We ran HSE06 on Pt_Al in wurtzite aluminium nitride (space group No. 186) (charge +2, spin 1/2, about Cs symmetry, nucleus: N with 3 Al at 1.94 to 1.95 Å and 1 Pt at 1.97 Å, 1.97 Å from the atom with the most spin) and found that its isotropic ¹⁴N hyperfine coupling a is 1.06 MHz, its axial ¹⁴N hyperfine coupling b (A∥ = a + 2b) is 4.43 MHz, its quadrupole coupling eQVzz/h of ¹⁴N is 5.71 MHz, its field-gradient asymmetry η is 0.14, its net spin on the atom (in its Voronoi cell) is 0.074 electrons and its net s spin on the atom (in its PAW sphere) is 0.001 electrons.